Computed values

A neutral O vacancy in BaTa2O6 (P-31m) was studied in r²SCAN with the RPA's correction, where its RPA-corrected E_f(VX) for the most electronegative element X equals 6.22 eV.
A neutral nitrogen vacancy in scandium titanium nitride Sc3Ti2N4 (#12) was studied in r²SCAN with the RPA's correction, where its RPA-corrected E_f(VX) for the most electronegative element X equals 4.33 eV.
Within r²SCAN with the RPA's correction, a neutral oxygen vacancy in hafnium tin oxide HfSnO4 (#13) is found to have a RPA-corrected E_f(VX) for the most electronegative element X of 5.12 eV.
Within r²SCAN with the RPA's correction, a neutral oxygen vacancy in inverse spinel NiFe2O4 (#74) is found to have a RPA-corrected E_f(VX) for the most electronegative element X of 4.15 eV.